Calculated properties

Task: estimate the SevenNet-l3i5 (machine-learned potential) result for orthorhombic BaLa3TeS3 (#74).
Answer: shear modulus (Hill average) 25.86 GPa, Young's modulus (Hill average) 68.50 GPa, highest zone-centre vibration of the computed cell 219.3 cm⁻¹, energy of mixing from BaLa3Te4 and BaLa3S4 in the Cmmm structure 83.10 meV/atom, Poisson's ratio (Hill average) 0.324 and longitudinal speed of sound in a polycrystal 4.256 km/s

Q: What does DFT (PBEsol) give for a Si-for-Al substitution (next to 8 Al, 2 Nb, 1 Ta and 1 W) in orthorhombic TaNbWAl9 (#42) (1/27 substitution)?
A: The substitution energy is 0.4 eV.

Q: What does HISS give for Mg3AgIn12 (P4/mmm)?
A: The density of states within about 0.4 eV of the Fermi level is 0.326 states/eV per atom.

Task: estimate the r2SCAN+rVV10 result for monoclinic RhTeBr (#11) (remark: doubtful: it includes the strain energy of another functional's geometry).
Answer: formation energy -0.6 eV per atom

Q: What does HSE06 hybrid DFT give for a Zn-for-Li substitution in trigonal Li2CuAs (#164) (1/36 substitution)?
A: The density of states within about 0.4 eV of the Fermi level is 0.048 states/eV per atom.

Task: estimate the HSE06 hybrid DFT result for hexagonal Sr2Ag3In6(10-10) (#189) (thickness t = 7.3 Å).
Answer: work function 3.3 eV

Q: What does rVV10 give for Tl substituting for Sn (3-fold site) in Sn3O4 (P21/c) (1 in 12)?
A: The substitution energy is 2.1 eV.

Task: estimate the r2SCAN meta-GGA result for As substituting for N (site 2 of 5) in AlN (R3m) (1 in 35).
Answer: calculated widest gap near the Fermi level 3.550 eV and calculated gap between filled and empty levels 3.550 eV
Measurements on undoped AlN (phase not stated) find a band gap of 6.2 eV (298 K, second group's measurement, ±0.1 eV, optical absorption).

Q: What does MS0 give for neutral interstitial La in orthorhombic LaTa3O9 (#62) (52-atom simulation cell, with respect to the elemental phases) (remark: doubtful: it includes the strain energy of another functional's geometry)?
A: The formation energy is 0.3 eV.

Task: estimate the r2SCAN+D3(BJ) result for monoclinic ordered Al0.2Ga0.8P0.4As0.6 (#8) (remark: doubtful: it includes the strain energy of another functional's geometry).
Answer: formation energy -0.5 eV per atom

Q: What does HSE06 hybrid DFT give for tetragonal Fe3Pt(100) (#139) (thickness t = 7.3 Å) (remark: doubtful: the run may have ended in a false, metastable or unconverged electronic or spin state)?
A: The work function is 4.4 eV.

Task: estimate the r2SCAN+SOC result for cubic PdSbF6(001) (#225) (thickness t = 8.3 Å).
Answer: work function 6.6 eV

Q: What does MACE-MPA-0 (machine-learned potential) give for a neutral Y-site vacancy (site 2 of 2) in orthorhombic Y3GeTe2 (#71) (30-atom simulation cell, with respect to the elemental phases)?
A: The formation energy is 2.3 eV.

Q: What does r2SCAN+rVV10 give for a Sn-for-Sb substitution (site 2 of 3) in monoclinic Ge2BiSb3Te8 (#8) (1/9 substitution)?
A: The lattice constant a is 7.383 Å, the lattice constant b is 4.256 Å, the lattice constant c is 27.94 Å, the mean distance from the doped site to its 6 nearest neighbours is 3.101 Å and the change in volume per atom is -0.698 %.

Q: What does DFT (PBEsol) give for a Ni-for-Cu substitution (3-fold site) in triclinic Ba3Cu4Sb4 (#2) (1/12 substitution)?
A: The density of states within about 0.4 eV of the Fermi level is 0.271 states/eV per atom.

Task: estimate the HSE06 hybrid DFT result for a (10-10) surface slab of Zr3RhCo2Ga3 (ca. 12 Å thick, in the ordered crystal's own setting).
Answer: density of states within about 0.2 eV of the Fermi level 0.538 states/eV per atom